Simulation summary

Q: What does ωB97M-V/SMD//B3LYP-D4 with 12 explicit outer waters plus a DLPNO-CCSD(T) correction found without them give for the formation of neutral [VOF(OH)₂] from [VOF(OH)(H₂O)₃]⁺ in aqueous solution with release of H⁺ and 2 H₂O (remark: the same calculation in ωB97M-V/SMD missed its lab check; the method's mean absolute error on like measurements is 1.9 log units; a large T1 diagnostic; a species often fell apart among outer waters)?
A: The pKa value at 25 °C is 1.9.

Task: estimate the ωB97M-V/C-PCM//B3LYP-D4 with no outer waters and a literature proton hydration energy result for the solution-phase equilibrium [Rh(OH)₂(H₂O)₄]⁺ ⇄ [Rh(OH)₃(H₂O)₃] + H⁺ (solvent: water) (remark: the same calculation in ωB97M-V/SMD missed its lab check).
Answer: pKa value at 25 °C 4.0

Q: What does r²SCAN-D4/SMD//B3LYP-D4 with no outer waters and a literature proton hydration energy give for [MoO(OH)(H₂O)₄]2+ = [MoO(OH)₂(H₂O)₃]+ + H+ (aqueous) (remark: the same calculation in ωB97M-V/SMD missed its lab check; the method's mean absolute error on like measurements is 4.0 log units)?
A: The pKa value at 25 °C is -8.2.

Task: estimate the r²SCAN-D4/SMD//B3LYP-D4 with 12 explicit outer waters result for the reaction of [YF₃(H₂O)₄] with H₂O in water to give [YF₃(OH)(H₂O)₄]⁻ and H⁺ (remark: the same calculation in ωB97M-V/SMD missed its lab check; the method's mean absolute error on like measurements is 2.6 log units).
Answer: pKa value at 25 °C 8.9

Task: estimate the r²SCAN-D4/SMD//B3LYP-D4 with 12 explicit outer waters result for the aqueous equilibrium [Ce(HO2)(H2O)7]³⁺ ⇌ [Ce(O2)(H2O)6]²⁺ + H2O + H⁺ (ligand, in any protonation state: peroxide) (remark: the same calculation in ωB97M-V/SMD missed its lab check; the method's mean absolute error on like measurements is 2.6 log units).
Answer: pKa value at 25 °C -1.2

Task: estimate the LC-ωPBE-D3(BJ)/SMD//B3LYP-D4 with no outer waters and a literature proton hydration energy result for the aqueous equilibrium [BiF2(H2O)5]⁺ ⇌ [BiF2(OH)(H2O)2] + 2 H2O + H⁺ (remark: the same calculation in ωB97M-V/SMD missed its lab check; the method's mean absolute error on like measurements is 4.1 log units).
Answer: pKa value at 25 °C 0.1

Task: estimate the ωB97M-V/SMD//B3LYP-D4 with 12 explicit outer waters result for the acid dissociation [Sn(OH)(H₂O)₃]⁺(aq) ⇌ [Sn(OH)₂(H₂O)](aq) + H₂O + H⁺(aq) (remark: this method missed its lab check; the method's mean absolute error on like measurements is 1.6 log units).
Answer: pKa value at 25 °C 6.2 and standard-state reaction Gibbs free energy (25 °C) 35.5 kJ mol⁻¹

Q: What does r²SCAN-D4/SMD//B3LYP-D4 with no outer waters and a literature proton hydration energy give for the solution-phase equilibrium [Ru(C₆H₄O₂)(H₂O)₄]⁺ ⇄ [Ru(C₆H₄O₂)(OH)(H₂O)₃] + H⁺ (solvent: water) (ligand, in any protonation state: catecholate) (remark: the same calculation in ωB97M-V/SMD missed its lab check; the method's mean absolute error on like measurements is 4.0 log units)?
A: The pKa value at 25 °C is 2.7.

Q: What does LC-ωPBE-D3(BJ)/SMD//B3LYP-D4 with no outer waters and a literature proton hydration energy give for the aqueous equilibrium [NiCl2(H2O)4] ⇌ [NiCl2(OH)(H2O)3]⁻ + H⁺ (remark: the same calculation in ωB97M-V/SMD missed its lab check; the method's mean absolute error on like measurements is 4.1 log units)?
A: The pKa value at 25 °C is 16.3.

Task: estimate the ωB97M-V/SMD//B3LYP-D4 with 12 explicit outer waters plus a DLPNO-CCSD(T) correction found without them result for the aqueous equilibrium [SbF2(OH)2]⁻ + H2O ⇌ [SbF2(OH)3]²⁻ + H⁺ (remark: the same calculation in ωB97M-V/SMD missed its lab check; the method's mean absolute error on like measurements is 1.9 log units; a species often fell apart among outer waters).
Answer: pKa value at 25 °C 13.9

Q: What does ωB97M-V/C-PCM//B3LYP-D4 with no outer waters and a literature proton hydration energy give for the aqueous equilibrium C2H5N4⁺ ⇌ C2H4N4 + H⁺ (ligand, in any protonation state: 3-amino-1,2,4-triazole) (remark: the same calculation in ωB97M-V/SMD missed its lab check)?
A: The pKa value at 25 °C is 2.1.

Task: estimate the r²SCAN-D4/SMD//B3LYP-D4 with no outer waters and a literature proton hydration energy result for the aqueous equilibrium [Fe(C2H7O7P2)(H2O)4]²⁺ + H2O ⇌ [Fe(C2H7O7P2)(OH)(H2O)4]⁺ + H⁺ (ligand, in any protonation state: 1-hydroxyethane-1,1-diphosphonate) (remark: the same calculation in ωB97M-V/SMD missed its lab check; the method's mean absolute error on like measurements is 4.0 log units).
Answer: pKa value at 25 °C -5.2

Task: estimate the ωB97M-V/SMD//B3LYP-D4 with no outer waters and a literature proton hydration energy result for the formation of neutral [ZnCl(OH)(H₂O)₂] from [ZnCl(H₂O)₅]⁺ in aqueous solution with release of H⁺ and 2 H₂O (remark: this method missed its lab check; the method's mean absolute error on like measurements is 4.1 log units).
Answer: pKa value at 25 °C 5.1 and standard-state reaction Gibbs free energy (25 °C) 28.9 kJ mol⁻¹

Q: What does ωB97M-V/SMD//B3LYP-D4 with 12 explicit outer waters give for [TiF(OH)(H₂O)₄]2+ = [TiOF(H₂O)₄]+ + H+ (aqueous) (remark: this method missed its lab check; the method's mean absolute error on like measurements is 1.6 log units; a structure keeps a stray imaginary mode)?
A: The pKa value at 25 °C is 0.2 and the standard-state reaction Gibbs free energy (25 °C) is 1.3 kJ mol⁻¹.

Task: estimate the ωB97M-V/SMD//B3LYP-D4 with 12 explicit outer waters plus a DLPNO-CCSD(T) correction found without them result for the aqueous equilibrium [Ge(C2H3O2)(OH)4]⁻ + H2O ⇌ [Ge(C2H3O2)(OH)5]²⁻ + H⁺ (ligand, in any protonation state: acetate) (remark: the same calculation in ωB97M-V/SMD missed its lab check; the method's mean absolute error on like measurements is 1.9 log units).
Answer: pKa value at 25 °C 13.4

Q: What does ωB97M-V/SMD//B3LYP-D4 with no outer waters and a literature proton hydration energy give for the dissociation of C₃H₆NO₃⁻ into H⁺ and C₃H₅NO₃²⁻ in water (ligand, in any protonation state: L-serinate) (remark: this method missed its lab check; the method's mean absolute error on like measurements is 3.0 log units)?
A: The pKa value at 25 °C is 23.7 and the standard-state reaction Gibbs free energy (25 °C) is 135.1 kJ mol⁻¹.

Task: estimate the PBE0-D3(BJ)/SMD//B3LYP-D4 with 12 explicit outer waters result for the formation of [VO₂(O₂)(OH)]²⁻(aq) and H⁺(aq) from [VO(O₂)(OH)₂]⁻(aq) (ligand, in any protonation state: peroxide) (remark: the same calculation in ωB97M-V/SMD missed its lab check; the method's mean absolute error on like measurements is 2.2 log units).
Answer: pKa value at 25 °C 6.1

Q: What does r²SCAN-D4/SMD//B3LYP-D4 with no outer waters and a literature proton hydration energy give for the deprotonation of [CrO₂Cl(OH)] to [CrO₃Cl]⁻ and H⁺ in aqueous solution (remark: the same calculation in ωB97M-V/SMD missed its lab check; the method's mean absolute error on like measurements is 4.0 log units)?
A: The pKa value at 25 °C is -8.4.

Q: What does ωB97M-V/SMD//B3LYP-D4 with 12 explicit outer waters give for the aqueous equilibrium [Ta(C3H2O4)(OH)3(H2O)] ⇌ [TaO(C3H2O4)(OH)2(H2O)]⁻ + H⁺ (ligand, in any protonation state: malonate) (remark: this method missed its lab check; the method's mean absolute error on like measurements is 1.6 log units)?
A: The pKa value at 25 °C is 2.1 and the standard-state reaction Gibbs free energy (25 °C) is 12.1 kJ mol⁻¹.

Q: What does ωB97M-V/SMD//B3LYP-D4 with 12 explicit outer waters plus a DLPNO-CCSD(T) correction found without them give for C₄H₅NO₂(aq) ⇌ H⁺(aq) + C₄H₄NO₂⁻(aq) (ligand, in any protonation state: succinimidate) (remark: the method's mean absolute error on like measurements is 1.0 log units; a structure keeps a stray imaginary mode)?
A: The pKa value at 25 °C is 9.2.

Q: What does DLPNO-CCSD(T)/CBS//B3LYP-D4 plus ωB97M-V/SMD solvation with no outer waters and a literature proton hydration energy give for the solution-phase equilibrium [Zn(HSO₄)(H₂O)₅]⁺ ⇄ [Zn(SO₄)(H₂O)₅] + H⁺ (solvent: water) (ligand, in any protonation state: sulfate) (remark: the same calculation in ωB97M-V/SMD missed its lab check; the method's mean absolute error on like measurements is 4.4 log units)?
A: The pKa value at 25 °C is -1.4.

Task: estimate the r²SCAN-D4/SMD//B3LYP-D4 with 12 explicit outer waters result for the reaction [Hf(C₃H₂O₄)(OH)₂(H₂O)₄] ⇌ [Hf(C₃H₂O₄)(OH)₃(H₂O)]⁻ + 2 H₂O + H⁺ in aqueous solution (ligand, in any protonation state: malonate) (remark: the same calculation in ωB97M-V/SMD missed its lab check; the method's mean absolute error on like measurements is 2.6 log units).
Answer: pKa value at 25 °C 2.7

Task: estimate the r²SCAN-D4/SMD//B3LYP-D4 with no outer waters and a literature proton hydration energy result for the aqueous equilibrium C6H6O7²⁻ ⇌ C6H5O7³⁻ + H⁺ (ligand, in any protonation state: citrate) (remark: the same calculation in ωB97M-V/SMD missed its lab check; the method's mean absolute error on like measurements is 3.4 log units).
Answer: pKa value at 25 °C 14.1

Task: estimate the PBE0-D3(BJ)/SMD//B3LYP-D4 with no outer waters and a literature proton hydration energy result for the solution-phase equilibrium [PbF(H₂O)₃]⁺ ⇄ [PbF(OH)(H₂O)₂] + H⁺ (solvent: water) (remark: the same calculation in ωB97M-V/SMD missed its lab check; the method's mean absolute error on like measurements is 4.1 log units).
Answer: pKa value at 25 °C 10.0

Q: What does ωB97M-V/SMD//B3LYP-D4 with no outer waters and a literature proton hydration energy give for the deprotonation of [Sn(OH)₄(H₂O)₂] to [Sn(OH)₅(H₂O)]⁻ and H⁺ in aqueous solution (remark: this method missed its lab check; the method's mean absolute error on like measurements is 4.1 log units)?
A: The pKa value at 25 °C is 4.7 and the standard-state reaction Gibbs free energy (25 °C) is 26.9 kJ mol⁻¹.

Task: estimate the r²SCAN-D4/SMD//B3LYP-D4 with no outer waters and a literature proton hydration energy result for the deprotonation of [Cu(C₃H₃O₄)(H₂O)₂] to [Cu(C₃H₂O₄)(H₂O)₂]⁻ and H⁺ in aqueous solution (ligand, in any protonation state: malonate) (remark: the same calculation in ωB97M-V/SMD missed its lab check; the method's mean absolute error on like measurements is 4.0 log units).
Answer: pKa value at 25 °C 8.9

Task: estimate the ωB97M-V/SMD//B3LYP-D4 with no outer waters and a literature proton hydration energy result for the loss of H⁺ from the C₄H₈NO₄⁺ cation to give neutral C₄H₇NO₄ in water (ligand, in any protonation state: L-aspartate) (remark: this method missed its lab check; the method's mean absolute error on like measurements is 3.0 log units).
Answer: pKa value at 25 °C -0.7 and standard-state reaction Gibbs free energy (25 °C) -3.9 kJ mol⁻¹

Q: What does ωB97M-V/C-PCM//B3LYP-D4 with no outer waters and a literature proton hydration energy give for the aqueous equilibrium [Co(C3H4N2)(H2O)5]³⁺ ⇌ [Co(C3H4N2)(OH)(H2O)4]²⁺ + H⁺ (ligand, in any protonation state: pyrazole) (remark: the same calculation in ωB97M-V/SMD missed its lab check)?
A: The pKa value at 25 °C is -15.4.

Task: estimate the ωB97M-V/SMD//B3LYP-D4 with no outer waters and a literature proton hydration energy result for HNCS(aq) ⇌ H⁺(aq) + NCS⁻(aq) (ligand, in any protonation state: thiocyanate) (remark: this method missed its lab check; the method's mean absolute error on like measurements is 3.0 log units).
Answer: pKa value at 25 °C -1.1 and standard-state reaction Gibbs free energy (25 °C) -6.0 kJ mol⁻¹

Task: estimate the PBE0-D3(BJ)/SMD//B3LYP-D4 with no outer waters and a literature proton hydration energy result for the reaction [MoO₂(C₂H₃O₂)(OH)(H₂O)₂] ⇌ [MoO₃(C₂H₃O₂)]⁻ + 2 H₂O + H⁺ in aqueous solution (ligand, in any protonation state: acetate) (remark: the same calculation in ωB97M-V/SMD missed its lab check; the method's mean absolute error on like measurements is 4.1 log units).
Answer: pKa value at 25 °C -1.3

Task: estimate the PBE0-D3(BJ)/SMD//B3LYP-D4 with 12 explicit outer waters result for the solution-phase equilibrium [Co(C₂H₃O₂)(H₂O)₅]⁺ ⇄ [Co(C₂H₃O₂)(OH)(H₂O)₄] + H⁺ (solvent: water) (ligand, in any protonation state: acetate) (remark: the same calculation in ωB97M-V/SMD missed its lab check; the method's mean absolute error on like measurements is 2.2 log units).
Answer: pKa value at 25 °C 6.6

Q: What does ωB97M-V/C-PCM//B3LYP-D4 with no outer waters and a literature proton hydration energy give for the deprotonation of [Si(C₄H₅O₆)(OH)₃] to [Si(C₄H₄O₆)(OH)₃]⁻ and H⁺ in aqueous solution (ligand, in any protonation state: L-tartrate) (remark: the same calculation in ωB97M-V/SMD missed its lab check)?
A: The pKa value at 25 °C is 0.4.